Compound, Space group, System, Functional, Result
Ag3Hg(100) surface, #38, slab: large, the study of adsorption in BEEF-vdW (on RPBE's structures), BEEF-vdW ensemble uncertainty in the S adsorption energy 0.16 eV
CoAs2O6, #162, -, r²SCAN+U, crystallographic density D_x 5.66 g/cm³; E_compound − E_competing phases -58 meV/atom